DFT results

F diffusion along the coincidence interface of Cu(111) with bcc Ta(110), 14:10 lattice match, 10.2° rotation, strains of 3.1% and -2.7% in Ta | RPBE (remark: the same calculation in r2SCAN missed its lab check; an idealized interface) | energy of the substitutional F above the most stable state of F there 0.29 eV | energy of the pair of substitutional F and a vacancy on Cu sites above the most stable state of F there 0.19 eV | energy of the interstitial F above the most stable state of F there 0.00 eV